Simulation summary

Q: What does GGA-PBEsol give for Fe₂Ag₃Ge [#194]?
A: The electronic DOS in a window of about ±0.4 eV centered on the Fermi energy is 0.766 states/eV per atom, the spin polarization P close to the Fermi level is -58.04 % and the largest local spin magnetic moment μ_spin is 2.911 μ_B.

Q: What does r2SCAN+SOC give for Ti6NbAl5 [Cmmm] (+2.4% biaxial strain in the (010) plane, other dimensions held) (remark: doubtful: the average over energy may be far from the value at the Fermi level itself, and can even change the other way)?
A: The electronic DOS in a window of about ±0.4 eV centered on the Fermi energy is 0.824 states/eV per atom.

Q: What does HISS+SOC give for Ti₆AlGa₂N₃ [#12]?
A: The electronic DOS in a window of about ±0.4 eV centered on the Fermi energy is 0.295 states/eV per atom.

Task: estimate the TM result for Mn₂PtCu₈ [#12] (remark: not the ground state).
Answer: electronic DOS in a window of about ±0.4 eV centered on the Fermi energy 0.452 states/eV per atom, spin polarization P close to the Fermi level -27.73 % and largest local spin magnetic moment μ_spin 3.669 μ_B

Task: estimate the rev-vdW-DF2 result for Ni₁₀SnSiSe₄ [#65] (-2.4% uniaxial strain along [001], other dimensions held).
Answer: electronic DOS in a window of about ±0.4 eV centered on the Fermi energy 0.593 states/eV per atom, ΔE vs. the undeformed cell 4.316 meV per atom and uniaxial stress (+ tensile, − compressive) -4.210 GPa

Task: estimate the r2SCAN-L result for Ti2Co3NiAl10 [Amm2].
Answer: electronic DOS in a window of about ±0.4 eV centered on the Fermi energy 0.452 states/eV per atom

Q: What does HSE give for CoCu₁₁ [#12] (+1.5% biaxial strain in the (010) plane)?
A: The electronic DOS in a window of about ±0.4 eV centered on the Fermi energy is 0.232 states/eV per atom, the spin polarization P close to the Fermi level is -4.78 % and the largest local spin magnetic moment μ_spin is 2.000 μ_B.

Task: estimate the r²SCAN result for ZrMnPt₂ [#47] (-1% biaxial strain in the (001) plane) (remark: not the ground state).
Answer: electronic DOS in a window of about ±0.4 eV centered on the Fermi energy 0.728 states/eV per atom and largest local spin magnetic moment μ_spin 3.377 μ_B